Computed values

Crystal & Symmetry & Method & E$_{f}$ [eV per atom] \\
\hline
Sc$_{6}$Zr$_{2}$WC$_{8}$ & R$\bar{3}$, No. 148 & r2SCAN meta-GGA & -0.64 \\